DFT results

Task: estimate the HSE06 result for Al3 Cu1 Ti4 (R3m, No. 160).
Answer: computed bandgap energy 0.0 eV

Task: estimate the HSE12s result for the (10-10) surface of Cd6S2Se3Te (P31m) (19.3 Å film).
Answer: computed bandgap energy 2.1 eV

Q: What does HSE06 give for NaPbIrH6 (F-43m)?
A: The computed bandgap energy is 3.0 eV.

Task: estimate the r2SCAN result for Au2 In2 Pd3 Sn1(11-20) surface (R3m, No. 160) (4.4 Å thick film).
Answer: computed bandgap energy 0.0 eV

Task: estimate the BLYP result for Cu2 Y1 Zr3 (P4mm, No. 99).
Answer: computed bandgap energy 0.0 eV

Task: estimate the HSE06 result for As1 P2 Rb6 Tl3 (C2, No. 5).
Answer: computed bandgap energy 0.7 eV

Q: What does PBEsol give for As1 Ru1 Te1(001) surface (P21/c, No. 14) (14.7 Å thick film)?
A: The computed bandgap energy is 0.0 eV.

Task: estimate the HISS result for the (100) surface of VAu (P21/m) (8.2 Å film).
Answer: computed bandgap energy 0.0 eV